According to a search for surface states (r²SCAN), Ba3SrMg2Te2O12 (R3m) has a theoretical band gap narrowing due to unoccupied surface states of 0.37 eV, a theoretical extent of occupied surface states into the band gap of 0.16 eV and a theoretical energy range of the band gap covered by surface states of 0.52 eV.